V₂AlC MAX phase in P6₃/mmc, hexagonal by DFT-LDA -> DOS near E_F (about ±0.2 eV) 0.541 states/eV per atom
ordered Mg₀.₂₅Hg₀.₅Zn₀.₂₅Se in R3m, rhombohedral, +2.4% uniaxial strain parallel to [0001] by GAM -> strain energy E_s 2.874 meV per atom, σ (uniaxial, tension positive) 1.380 GPa
Rh3Cd in P63/mmc by HSE06 hybrid DFT -> stiffness matrix element C44 63.41 GPa, ν_VRH 0.328, aggregate compressional wave velocity V_P 5.086 km s⁻¹, polycrystalline transverse sound velocity 2.574 km s⁻¹, Debye temperature from elastic wave velocities 349.1 K
La₂AsTe in P4/mmm, tetragonal, lattice fixed to that of La₂AsSe by HSE06 hybrid DFT -> DOS near E_F (about ±0.2 eV) 0.277 states/eV per atom, average band velocity magnitude at E_F 8.960 10⁵ m/s
Ag₂PbI₄ in C2/m, monoclinic by GFN1-xTB (tight binding) (remark: doubtful: it relaxed to a cell whose proportions differ from the given one's by over 8%; without LO-TO splitting) -> highest Γ-point phonon frequency 171 cm^-1
Sc₃ZnAl₂ in P4/mmm, tetragonal, ε_biax = +1.5% in the (110) plane by SCAN+rVV10 -> DOS near E_F (about ±0.2 eV) 0.513 states/eV per atom, strain energy E_s 3.597 meV per atom, mean biaxial stress (tension positive) 2.570 GPa
B4P2AsSb in P-4m2 by GFN1-xTB (tight binding) -> stiffness matrix element C13 87.10 GPa, stiffness matrix element C33 265.4 GPa, stiffness matrix element C44 130.8 GPa, ν_VRH 0.192, empirical Vickers hardness estimate 17.27 GPa, aggregate compressional wave velocity V_P 7.990 km s⁻¹
CsMg₂Cd₂P₃ in P4mm, tetragonal, lattice fixed to that of CsMg₂Cd₂As₃ by M05-2X -> calculated direct band gap 3.761 eV
Ti₄HfC₄ in I4/m, tetragonal by r2SCAN meta-GGA -> a-axis length 7.026 Å, c 4.303 Å, D_calc 6.535 g cm⁻³, average nearest-neighbour interatomic distance 2.101 Å
RbInSe in Cmcm, +2% uniaxial strain along [010], other dimensions held by MACE-MPA-0 (machine-learned potential) -> strain energy E_s 1.678 meV per atom, σ (uniaxial, tension positive) 0.730 GPa
ordered Ba₀.₂₅Sr₀.₅Ca₀.₂₅Se in Cmmm, orthorhombic by HSE06 hybrid DFT -> cell volume per atom 31.0 Å³/atom
YCuAg in C2/m, monoclinic by r2SCAN+rVV10 -> formation energy from the elements -0.28 eV/atom